Simulation summary

We ran r²SCAN-D4//rev-vdW-DF2 on solid Zn(C14H28N3OS)2 (C14H28N3OS has SMILES CC(C)N(C(=O)N=C([S-])N(C(C)C)C(C)C)C(C)C) (molecular crystal, space group P21, 2 formula units per primitive cell) (remark: the same calculation in rev-vdW-DF2 missed its lab check on differences between like compounds) and found that its electronic energy change on sublimation (no vibrational terms) is 159.0 kJ/mol, its molar enthalpy of sublimation at T = 298 K is 156.2 kJ/mol and its dispersion component (D4) of the static energy of sublimation is 115.4 kJ/mol.
We ran HSE06 on Cl_Se point defect in suspended monolayer InSe (remark: depends on the cell's size; a lower bound, as the guest's own compounds aren't counted; not checked against measurements) and found that its neutral-state formation energy, In-rich, relative to Cl2 gas for Cl is -0.47 eV and its neutral-state formation energy, Se-rich, relative to Cl2 gas for Cl is 0.82 eV.